Hg3OI (P-1, no. 2), start: r²SCAN by G0W0@r²SCAN => least direct gap by G0W0 from r2SCAN 2.05 eV, excess of the least direct gap over the band gap by G0W0 from r2SCAN 0.00 eV
SrRhGe (P4/nmm) by r²SCAN+rVV10 => net moment 0.00 μB per atom
YSc3Ge2C (P4/mmm) by r2SCAN meta-GGA => density 4.54 g/cm³, energy above competing phases 8 meV/atom, cohesive energy 5.45 eV/atom, states at Fermi level 0.08 per eV per atom
CsAuSe2 (P4/mbm) by r²SCAN, of the electrons alone, at long wavelengths => birefringence 1.171, refractive index 2.582
rocksalt CaO (Fm-3m, no. 225), carriers: holes by PBEsol, with HSE06's band energies => hole mobility from full matrix elements, along the best axis 17 cm²/(V s), weighted hole mobility, the mobility times the density-of-states mass to the power 3/2 67 cm²/(V s), momentum relaxation time of holes 15 fs, acoustic phonons' share of the holes' resistance, to the nearest 5% 5 %, holes' density-of-states mass on HSE06's bands 2.51 mₑ
Ca3Rh4Ge4 (I-43m) by DFT-LDA => density 6.59 g/cm³, states at Fermi level 0.41 per eV per atom
alpha-MnTe by r²SCAN+rVV10, averaged at 300 K => mean hole mass 0.27 mₑ [expt.: hole mass 0.47 m_e (hexagonal, 5e+19 carriers per cm³, 77 to 240 K, p-type, from thermopower)]
YbNiC2 (Amm2, no. 38) by r2SCAN meta-GGA => energy of formation -0.36 eV per atom
RbKI3 (Cm, no. 8) by r²SCAN+rVV10, for the best-conducting or the mean polarisation => photon energy at which transitions between bands give an ε2 of 1 for the best-conducting or the mean polarisation 5.15 eV, energy of the lowest plasmon for the best-conducting or the mean polarisation 3.10 eV
GaSn2TaO6 (R3) by a calculation of effective masses (r²SCAN on HSE06's structure, without spin-orbit coupling) => hole mass in the lightest direction 0.43 mₑ, hole mass in the heaviest direction 0.82 mₑ, holes' distance to the next band at their edge 1.86 eV, electrons' least distance to the next band, among the states near their edge 0.10 eV, holes' least distance to the next band, among the states near their edge 1.75 eV, distance from the electrons' edge to the other spin's 0.00 eV
Ca(N3)Cl (P21/m) by r2SCAN meta-GGA => net moment 0.00 μB per atom
Li2SrNb2O7 (I4/mmm) by r2SCAN meta-GGA => holes' distance to the next band at their edge 0.10 eV, electrons' least distance to the next band, among the states near their edge 0.07 eV, holes' least distance to the next band, among the states near their edge 0.00 eV